[optB88-vdW//rev-vdW-DF2] the reaction Si3H8* + Br* → SiH3SiH2SiH2* + HBr* on Si-terminated TaSi2(10-12) precovered with 7.9 Br per nm², 1.53 nm² cell (remark: not checked against measurements; the surface itself rearranges; an adsorbed state may be short-lived; it may split as it lands; the layer rearranges into a higher form than its reference, and a lower one may exist; the layer has a lower arrangement that the search missed; may include a further rebuilding of the surface): ΔE_rxn (species adsorbed separately) = 0.12 eV
[r2SCAN+rVV10//rev-vdW-DF2] RhCl(PF3)2* + BH2* → Rh(PF3)2* + BH2Cl* on Rh(100) (remark: this method puts whole depositions too far uphill; a bond is so stretched that an adsorbate may be little more than its pieces; a ligand is bound by another atom than usual): ΔE_rxn (species adsorbed separately) = 0.94 eV
[rev-vdW-DF2//r2SCAN+rVV10] rutile SnO2(110), hydroxylated with 4.7 terminal OH/nm² and 4.7 bridging OH/nm², reaction O-H* + O-ZnEt* → (O)2Zn* + C2H6 (later ligand exchange; following O-H* + ZnEt2 → O-ZnEt* + C2H6; the grafted Zn is bonded to one O and one OH of the surface), surface cell area 1.29 nm² (remark: not checked against measurements; sensitive to the slab's thickness): energy change of reaction, final state = separated products = 0.57 eV, E_rxn, adsorbed final state, no desorption = 0.20 eV, desorption energy E_des (gaseous product) = 0.37 eV
[r2SCAN+rVV10//rev-vdW-DF2] the reaction AlH(CH3)2* → Al(CH3)2* + H* on Al/Ru-terminated RuAl(110) (remark: this method puts whole depositions too far uphill; the slab's lower magnetic state isn't used): ΔE_rxn (species adsorbed separately) = -0.13 eV
[rev-vdW-DF2] the reaction AlH2(CH2CHCH2)* → AlH2* + CH2CHCH2* on Al-terminated NiAl(100) (remark: this method puts whole depositions too far uphill): ΔE_rxn (species adsorbed separately) = -0.49 eV
[r2SCAN+rVV10//rev-vdW-DF2] the reaction Hf(NH3)I3* → Hf(NH2)I3* + H* on Hf/N-terminated HfN(100) (remark: this method puts whole depositions too far uphill): ΔE_rxn (species adsorbed separately) = -2.00 eV
[r2SCAN+rVV10//rev-vdW-DF2] surface reaction CH3CH2I_ads → C2H5_ads + I_ads on Ir(111) with 7.8 × 10¹⁴ cm⁻² of preadsorbed Cl, 1.03 nm² surface supercell (remark: not checked against measurements; the layer rearranges into a higher form than its reference, and a lower one may exist; the search may have missed a lower arrangement of the layer): ΔE_rxn (species adsorbed separately) = -0.23 eV
[RPBE//r2SCAN+rVV10] 4H-SiC (11-20) surface with the remaining sites H-covered, reaction C2H4(g) → C2H4* (addition to dangling bonds; one C atom bonds to each site) at two top atoms that face each other across a trough (bare Si and bare C), surface cell area 1.07 nm² (remark: not checked against measurements): reaction energy from separated reactants to product = -2.61 eV
[RPBE//r2SCAN+rVV10] H-covered Si(001)-2×1 with unrebonded SB steps, reaction H(g) + H* → H2(g) (abstraction by a radical) at a surface Si atom at a step's edge, 4.73 nm² cell (remark: not checked against measurements): overall reaction energy, from separated reactants to separated products = -1.26 eV
[RPBE//rev-vdW-DF2] TiBr* → Ti* + Br* elementary step on the (110) facet of Al3Ti (Al termination, 5.7 Al(CH3)/nm² precoverage), 1.4 nm² surface supercell (remark: this method puts whole depositions too far uphill; the layer rearranges into a lower form than its reference; an adsorbed state may be short-lived; the layer has a lower arrangement that the search missed; the search may have missed a lower arrangement of the layer): ΔE_rxn (species adsorbed separately) = 0.49 eV
[rev-vdW-DF2 on r2SCAN+rVV10 geometries] WO3 in the amorphous state, reaction W-O + HBr → W-Br + H-O of one molecule with one W-O bond, 1.69 Å W–O, a typical choice, attacked W with 5 O around it, leaving O with 1 W around it (remark: the same calculation in r2SCAN+rVV10 missed its lab check on reaction energies; a learned potential made the glass; its cells are open ones, with large voids; the search is unsure in glasses with a metal; the attacked bond doesn't fully break): E(product) − E(empty glass) − E(free molecule) = -0.17 eV
[rev-vdW-DF2] the reaction ZrI* + H* → Zr* + HI* on Si-terminated ZrSi2(021) (axes c < a < b) (remark: this method puts whole depositions too far uphill): ΔE_rxn (species adsorbed separately) = 2.39 eV